Simulation summary

| Compound | Space group | System | Theory | Remark | Result |
|---|---|---|---|---|---|
| orthorhombic Ti2S | Pnnm | - | GGA-PBEsol | - | superconducting gap Δ 0.021 meV; London magnetic penetration depth 100 nm; coherence length 1400 nm; electronic specific heat coefficient γ including electron-phonon enhancement 6.2 mJ/(K² mol of formula units); total density of states at EF (spin up + spin down) 0.65 per eV per atom; plasma frequency 2.2 eV |
| rhombohedral sodium metagallate | R-3m | - | r²SCAN | - | static relative permittivity 10.1 |
| NbO(PO4) | Pna21 | - | r²SCAN | - | band center of the strongest IR absorption 970 cm-1; integrated IR intensity (strongest peak) 2477 km/mol; IR intensity summed over all modes 15479 km/mol; maximum polar LO phonon wavenumber 1234 cm-1 |
| orthorhombic ZrPb3F10 | Cmcm | - | r²SCAN | - | ΔE_hull 0.0 meV atom⁻¹; cohesive energy 4.76 eV per atom; volumetric mass density 7.42 g/cc; ΔEf with SOC -3.035 eV per atom |
| monoclinic CaSr5Se6 | C2/m | - | r²SCAN and r²SCAN+rVV10 | - | high-frequency dielectric constant 4.78; ionic contribution to the dielectric constant 5.64; real part of the refractive index 2.19; birefringence Δn 0.000; sub-bandgap reflectance 0.139; electronic polarizability 47.4 Å³ per formula unit |
| monoclinic europium calcium oxoborate | Cm | - | r²SCAN and HSE06 | signs depend on the cell's orientation | piezoelectric modulus d31 2.9 pC/N; piezoelectric modulus d32 3.1 pC/N; piezoelectric modulus d33 -3.0 pC/N; piezoelectric modulus d35 2.3 pC/N |
| Ca3Ga2P4 | Pnnm | at 300 K | r²SCAN | - | median phonon mean free path for heat conduction 40 nm; median group velocity of heat-carrying phonons 3.1 km/s; median lifetime of heat-carrying phonons 9.7 ps |
| cubic Sc3YO6 | Ia-3 | holes | HSE06 with spin–orbit coupling | - | Seebeck coefficient S at T = 300 K and doping concentration 1e+18 cm⁻³ 730 μV/K; Seebeck coefficient S at T = 300 K and doping concentration 1e+19 cm⁻³ 531 μV/K; Seebeck coefficient S at T = 300 K and doping concentration 1e+20 cm⁻³ 332 μV/K; Seebeck coefficient S at T = 300 K and doping concentration 1e+21 cm⁻³ 137 μV/K |
| tetragonal Na2KBN2 | I4/mmm | electrons | r²SCAN with spin–orbit coupling | - | max. power factor/τ (T = 300 K) 2.8 ×10¹⁰ W/(m K² s); max. power factor/τ (T = 600 K) 7.8 ×10¹⁰ W/(m K² s); max. power factor/τ (T = 900 K) 14 ×10¹⁰ W/(m K² s) |
| orthorhombic platinum(IV) fluoride | Fdd2 | electrons | HSE06 with spin–orbit coupling | The electrons are so heavy that they may hop rather than move in bands, which the calculation assumes | max. power factor/τ (T = 300 K) 17 ×10¹⁰ W/(m K² s); max. power factor/τ (T = 600 K) 21 ×10¹⁰ W/(m K² s); max. power factor/τ (T = 900 K) 20 ×10¹⁰ W/(m K² s) |
| trigonal lithium strontium hexafluoroaluminate | P-31c | - | r²SCAN | - | rms vibrational amplitude of fluorine in the c direction at 298 K 0.133 Å; u_rms of F perpendicular to c at 298 K 0.125 Å |
| Fe-1212 (FeCu2YSr2O7) | Ima2 | - | r²SCAN+U and HSE06 | - | maximum polar LO phonon wavenumber 708 cm-1 |